r²SCAN predicts that FeScGaAlN4 [P21] has an E_form of -1.0 eV per atom.

r²SCAN gives PtHfIrO6 [P312] an E_form of -1.6 eV per atom.

r2SCAN+rVV10 gives CuInO(AsO4) [P-1] an E_form of -1.4 eV per atom.

HSE predicts that AlGe3N5 [P21] has an E_form of -0.4 eV per atom.

r²SCAN gives Mg2Mn3Si [C2] an E_form of -0.1 eV per atom.

r²SCAN gives In2Ge3N4 [P21/m] an E_form of -0.1 eV per atom.

r2SCAN+rVV10 gives AuZn2In [Pmmn] an E_form of -0.1 eV per atom.

r²SCAN gives CoMo6Se8 Chevrel phase an E_form of -0.5 eV per atom.

r2SCAN+rVV10 gives Ca3RhBi3 [C2/m] an E_form of -0.8 eV per atom.

r2SCAN+rVV10 predicts that AlSnTaO6 [P312] has an E_form of -2.7 eV per atom.

r2SCAN+U predicts that Co2IrO4 [Imma] has an E_form of -1.1 eV per atom.

r²SCAN gives In2MoO3 [P21/c] an E_form of -1.5 eV per atom.

r2SCAN+D4 predicts that Li2AgBi [Pnma] has an E_form of -0.4 eV per atom.

r²SCAN gives Ge2MoO7 [I212121] an E_form of -1.8 eV per atom.

r²SCAN predicts that ordered FeGa1.5Al2.5 [P21] has an E_form of -0.1 eV per atom.

r²SCAN predicts that Rh2Zn2H [Cmce] has an E_form of -0.3 eV per atom.

r2SCAN+U gives TiV3O8 [P1] an E_form of -2.7 eV per atom.

r2SCAN+rVV10 predicts that Rb7TlGe7SiTe12 [R3] has an E_form of -0.5 eV per atom.

r²SCAN gives La3Co2C3 [P1] an E_form of 0.0 eV per atom.

r²SCAN gives Ti6C2N [P42/mnm] an E_form of -1.0 eV per atom.

r2SCAN+U gives Ni2FeSbO6 [R3] an E_form of -1.5 eV per atom.

r2SCAN+rVV10 predicts that MoAgAsS [Pmn21] has an E_form of -0.4 eV per atom.

r2SCAN+U predicts that Zn3VO5 [P-1] has an E_form of -1.9 eV per atom.

r²SCAN gives Sr3Nb2CS4 [Pm] an E_form of -1.7 eV per atom.